Calculated properties

Formula & System & Method & Remark & Binding energy E$_{b}$ of the hafnium 4f7/2 level with respect to the vacuum level of the surface without adsorbates (calibrated to one measured line) [eV] \\
\hline
monoclinic HfO$_{2}$ ($\bar{1}$11) surface after fluorination (18.3 × 10¹⁴ F atoms/cm²) & surface Hf atom (bonded to 3 O and 4 F, and to O of the adsorbate; 2.1 Å below the adsorbate-free surface's top heavy atom) beside intact adsorbed H2O, coverage = 0.76/nm2 & r²SCAN ΔSCF on r²SCAN+rVV10 geometries & its lab check passed, but had no case like this; the surface is metastable, as it has a lower form; its calibration, in a metal, may not carry over; a bond of the surface opens; less sure for a transition metal in a compound & 24.90 \\